DFT results

When CaSSeY [P4mm] is calculated with HSE, the mean density of states in a window of roughly ±0.2 eV centred on E<sub>F</sub> is 0.251 states/eV per atom. We ran r²SCAN on GeSe<sub>2</sub> [P4<sub>1</sub>2<sub>1</sub>2] and found that its mean atomic volume is 27.9 Å³ per atom. We ran PET-MAD-S 1.6 (machine-learned potential) on BGaMgSSe<sub>2</sub>Te [P1] and found that its compression modulus is 45 GPa. When FeBi2 [I4/mcm] (spins up-up-down-down) is calculated with r²SCAN, the magnetic moment is 0.00 μB per atom.